formula	space group	method	remark	result
PrScTeO6	No. 163	DFT (r2SCAN)	4f levels left out	calculated smallest valence-to-conduction band separation at the same k-point 4.15 eV; calculated band gap with SOC 4.10 eV; calculated direct gap E_g,dir with spin-orbit coupling included 4.15 eV
V13Mo3	Amm2	DFT (r2SCAN)	-	plasma frequency ω_p 6.30 eV; √⟨v_F²⟩ 3.90 ×10⁵ m/s; ρ_0λ product 5.16 ×10⁻¹⁶ Ω m²; lowest Drude plasma frequency 6.25 eV; maximum plasma frequency 6.37 eV; electrical resistivity times electron mean free path (ρ·λ) for transport along the best axis 4.96 ×10⁻¹⁶ Ω m²